Computed values

[ωB97M-V/SMD//B3LYP-D4] second transition state for cleavage of the Hf–O bond in the HfO2 cluster model Hf(OH)3-OHf(OH)3 by H2PO4⁻ in water, 3 further explicit waters, etchant at 1 mol/L, a path on which the metal first binds the new group; at this point: H transfer: Wiberg index of the scissile Hf–O bond to the leaving group = 0.85, IAO net charge q(Hf) of the central atom = 1.70 e, q_IAO(leaving O) = -0.85 e
[ωB97M-V/SMD//B3LYP-D4] the transition state in the aqueous cleavage of the Hf-O bond of Hf(OH)3-OHf(OH)3 (a cluster model of HfO2) by OH⁻, no further explicit waters, etchant at 1 mol/L, hydrolysis; at this point: Hf-O breaks: Wiberg index of the scissile Hf–O bond to the leaving group = 0.08, IAO net charge q(Hf) of the central atom = 1.81 e, q_IAO(leaving O) = -0.96 e
[ωB97M-V/SMD//B3LYP-D4] first intermediate in the aqueous cleavage of the Hf-O bond of Hf(OH)3-OHf(OH)3 (a cluster model of HfO2) by F⁻, no further explicit waters, etchant at 1 mol/L, a path on which the metal first binds the new group; at this point: with the bond whole and a new group other than water on the metal: Wiberg index of the scissile Hf–O bond to the leaving group = 0.79, IAO net charge q(Hf) of the central atom = 1.78 e, q_IAO(leaving O) = -0.88 e, WBI(Hf–F, new bond) = 0.60
[ωB97M-V/SMD//B3LYP-D4] the third intermediate in the aqueous cleavage of the Hf-O bond of Hf(OH)3-OHf(OH)3 (a cluster model of HfO2) by HF2⁻, 3 further explicit waters, etchant at 1 mol/L, a path on which the metal first binds the new group; at this point: with the bond whole and a new group other than water on the metal: Wiberg index of the scissile Hf–O bond to the leaving group = 0.43, IAO net charge q(Hf) of the central atom = 1.76 e, q_IAO(leaving O) = -0.82 e